DFT results

formula; space group; system; functional; theoretical bandgap [eV]
NaBiSeTe; R3m; (112̄0) slab, 8.7 Å thick; DFT-HSE06; 2.0